First-principles data

Crystal; Space group; Functional; Calculated Eg [eV]
Al12P6BiSb4As; Cm; DFT-LDA; 0.4